DFT results

formula  case  functional  remark  result
amorphous In-Zn-O with In:Zn = 1:5  Zn atom (with a share of the trapped electrons; neighbours O at 1.95, 1.95 and 2.25 Å; nearest metal Zn at 2.35 Å; 2.14 Å from the defect) at an O vacancy holding one H (charge -1; as H on metal; the missing O was bonded to 1 In and 3 Zn; nearest metals Zn at 1.9 Å, Zn at 2.0 Å, Zn at 2.1 Å, In at 2.6 Å and Zn at 3.1 Å)  HSE06 on r2SCAN geometries  such values missed their lab check; a learned potential made the glass; metals trap two of the electrons, and in HSE06 such forms are almost never as stable as charge +1  C_Q (e²qQ/h) of ⁶⁷Zn 33.2 MHz; EFG asymmetry parameter η 0.85
indium-doped ZrO$_2$ in the polar Pca2_1 phase, In on 6.25% of cation sites with compensating V_O on 1.56% of O sites  Zr$_{30}$In$_2$O$_{63}$ SQS (one configuration), (111) film strained biaxially by 0%, collective polarization reversal, o-t-o path  HSE06 on r2SCAN+rVV10 geometries  -  computed band gap (at the transition state) 5.01 eV